corundum (Al₂O₃), C_Al-Mg_Al pair, in its lowest form at each charge | HSE06 (remark: not checked against measurements) | P_min (q = 0), lowest principal value of the elastic dipole tensor P_ij (P > 0 for expansion) 4.6 eV | middle principal value of the elastic dipole tensor P_ij at q = 0 (positive = expands the crystal) 6.4 eV | P_1 in the 0 charge state (elastic dipole principal values ordered P_1 ≥ P_2 ≥ P_3, positive for dilatation of the crystal) 14.8 eV
cubic Al in Fm-3m, No. 225, Au_Al-V_Al pair, in the lowest form on its migration path | PBEsol (remark: a rival form or path lies close; this method missed its lab check) | algebraically smallest eigenvalue of P_ij, the elastic dipole tensor (positive if the crystal expands) -4.3 eV | second-largest principal component of the elastic dipole tensor (positive if the defect expands the lattice) -2.8 eV | maximum eigenvalue of the elastic dipole tensor P_ij (positive = expansive) -2.6 eV
zinc-blende GaP in F-43m, Cd on Ga's site next to a vacancy of P, in its lowest form at each charge | HSE06 (remark: not checked against measurements) | min eig(P_ij), elastic dipole tensor, q = -1, E_F − E_VBM = 0 (positive for expansion) -11.9 eV | elastic dipole P_mid (intermediate eigenvalue, positive for outward expansion of the crystal), charge -1, E_F = VBM -8.0 eV | most positive principal value of the elastic dipole tensor for charge state -1, Fermi level pinned at the VBM (positive for an expansive defect) 0.1 eV
zinc-blende GaSb in F-43m, Zn on Ga's site next to a vacancy of Sb, in its lowest form at each charge | DD-r2SCAN (remark: not checked against measurements) | P_min (q = 0), lowest principal value of the elastic dipole tensor P_ij (P > 0 for expansion) -12.5 eV | middle principal value of the elastic dipole tensor P_ij at q = 0 (positive = expands the crystal) -2.7 eV | P_1 in the 0 charge state (elastic dipole principal values ordered P_1 ≥ P_2 ≥ P_3, positive for dilatation of the crystal) -1.3 eV
C-type Sc₂O₃, Zr_Sc-V_O pair, in its lowest form at each charge | r2SCAN (remark: the supercell may bias an open shell's anisotropy; not checked against measurements) | P_min (q = 0), lowest principal value of the elastic dipole tensor P_ij (P > 0 for expansion) 0.9 eV | middle principal value of the elastic dipole tensor P_ij at q = 0 (positive = expands the crystal) 2.3 eV | P_1 in the 0 charge state (elastic dipole principal values ordered P_1 ≥ P_2 ≥ P_3, positive for dilatation of the crystal) 4.1 eV
baddeleyite-type HfO₂, Al_Hf-S_O pair, in its lowest form at each charge | HSE06 (remark: not checked against measurements) | min eig(P_ij), elastic dipole tensor, q = -1, E_F − E_VBM = 0 (positive for expansion) 6.2 eV | elastic dipole P_mid (intermediate eigenvalue, positive for outward expansion of the crystal), charge -1, E_F = VBM 12.7 eV | most positive principal value of the elastic dipole tensor for charge state -1, Fermi level pinned at the VBM (positive for an expansive defect) 19.3 eV
rutile SnO₂, Zrᵢ, in the lowest form on its migration path | HSE06 (remark: not checked against measurements) | min eig(P_ij), elastic dipole tensor, q = +4, E_F − E_VBM = 0 (positive for expansion) 15.8 eV | elastic dipole P_mid (intermediate eigenvalue, positive for outward expansion of the crystal), charge +4, E_F = VBM 19.8 eV | most positive principal value of the elastic dipole tensor for charge state +4, Fermi level pinned at the VBM (positive for an expansive defect) 30.6 eV
cubic Nb in Im-3m, No. 229, Ta_Nb-V_Nb pair, in the lowest form on its migration path | PBEsol (remark: this method missed its lab check) | algebraically smallest eigenvalue of P_ij, the elastic dipole tensor (positive if the crystal expands) -8.8 eV | second-largest principal component of the elastic dipole tensor (positive if the defect expands the lattice) -8.6 eV | maximum eigenvalue of the elastic dipole tensor P_ij (positive = expansive) -8.4 eV
low quartz (SiO₂), C_Si-Sn_Si pair, in its lowest form at each charge | r2SCAN (remark: the supercell may bias an open shell's anisotropy; not checked against measurements) | min eig(P_ij), elastic dipole tensor, q = +1, E_F − E_VBM = 0 (positive for expansion) -6.4 eV | elastic dipole P_mid (intermediate eigenvalue, positive for outward expansion of the crystal), charge +1, E_F = VBM 0.7 eV | most positive principal value of the elastic dipole tensor for charge state +1, Fermi level pinned at the VBM (positive for an expansive defect) 6.3 eV
rhombohedral LaAlO₃ in R-3c, No. 167, Sn_Al, in its lowest form at each charge | HSE06 (remark: rough, as the host's stress is far from linear; not checked against measurements) | min eig(P_ij), elastic dipole tensor, q = +1, E_F − E_VBM = 0 (positive for expansion) 15.3 eV | elastic dipole P_mid (intermediate eigenvalue, positive for outward expansion of the crystal), charge +1, E_F = VBM 17.6 eV | most positive principal value of the elastic dipole tensor for charge state +1, Fermi level pinned at the VBM (positive for an expansive defect) 17.6 eV
B1 MgO, Li_Mg-N_O pair, in its lowest form at each charge | r2SCAN (remark: the supercell may bias an open shell's anisotropy; not checked against measurements) | P_min (q = 0), lowest principal value of the elastic dipole tensor P_ij (P > 0 for expansion) -0.5 eV | middle principal value of the elastic dipole tensor P_ij at q = 0 (positive = expands the crystal) 1.9 eV | P_1 in the 0 charge state (elastic dipole principal values ordered P_1 ≥ P_2 ≥ P_3, positive for dilatation of the crystal) 6.1 eV
alpha-Ge, N_Ge-V_Ge pair, in its lowest form at each charge | HSE06 | P_min (q = 0), lowest principal value of the elastic dipole tensor P_ij (P > 0 for expansion) -29.2 eV | middle principal value of the elastic dipole tensor P_ij at q = 0 (positive = expands the crystal) -17.9 eV | P_1 in the 0 charge state (elastic dipole principal values ordered P_1 ≥ P_2 ≥ P_3, positive for dilatation of the crystal) 0.8 eV